Calculated properties

Calculations on Zr3FePd12 [P4/mmm] with r²SCAN yield a Zr-4d N(EF) per eV per Zr atom of 0.12, a Fe-3d N(EF) per eV per Fe atom of 0.43 and a Pd-4d N(EF) per eV per Pd atom of 0.023.
Calculations on K3Y(BO3)2 [P-3m1] with r2SCAN + spin-orbit coupling yield a r2SCAN+SOC band gap of 3.52 eV.
With r²SCAN, we obtain for the Mössbauer signal from 193Ir nuclei in Y₄Ni₃Ir intermetallic [Pmm2] an Ir Mössbauer isomer shift with respect to iridium metal of 2.38 mm/s.
Calculations on BaSrAuN (barium strontium gold nitride) [Cmcm] with r2SCAN + spin-orbit coupling yield a SOC-induced valence-band spin splitting of 0.00 meV, a linear-in-k valence-band spin-splitting parameter of 0.00 eV Å, a conduction band spin-splitting energy of 0.00 meV and a spin-splitting parameter α of the conduction band of 0.00 eV Å.
With r²SCAN, we obtain for ScRu₂Sn₂ intermetallic [Pmmn] a mean interband ε″ (800–2500 nm) of 33.
Calculations on C6H8Br2Cl4N4Pd [C2/c] with r2SCAN+rVV10 shifted to the HSE06 gap yield a refractive index at 589 nm for light polarized at 16° to a of 1.70, a RI at 589 nm (along b) of 1.75 and a refractive index (589 nm, 41° from c) of 1.95.
Calculations on Cs₂AcScTe₄ (cesium actinium scandium telluride) [P2/m] with r2SCAN+rVV10 yield a calculated bandgap of 1.45 eV.
With r2SCAN+rVV10, we obtain for C₃₈H₃₄N₆O₂ [P-1] a calculated direct gap Eg^dir of 0.55 eV.
Calculations on K₃UTe₄ (potassium uranium telluride) [P2/c] with r2SCAN+rVV10 yield an enthalpy of formation of -1.15 eV per atom.
Calculations on VCr₄Al intermetallic [P4/mmm] with r²SCAN yield an enthalpy of formation of -0.06 eV per atom.
With r²SCAN, we obtain for Ba₂Cu₆As₃ (barium copper arsenide) [P-62m] a Ba 5p orbital occupancy per atom of 6.0, a centre of gravity of the occupied Ba 5p states with respect to the Fermi energy of -13.95 eV, a Cu 3d orbital occupancy per atom of 9.8, a centre of gravity of the occupied Cu 3d states with respect to the Fermi energy of -2.98 eV, an As 4s orbital occupancy per atom of 1.8 and a centre of gravity of the occupied As 4s states with respect to the Fermi energy of -11.09 eV.
With r2SCAN+U, we obtain for Na₂MoF₆ (sodium molybdenum fluoride) [P4₂/mnm] a Vzz at the Na nucleus of 0.65 ×10²¹ V/m², a η of the EFG at Na of 0.70, a magnitude of CQ(Na) of 1.63 MHz, a highest-frequency Na NQR line of 0.878 MHz, a Vzz at the Mo nucleus of -15.9 ×10²¹ V/m² and a η of the EFG at Mo of 0.02.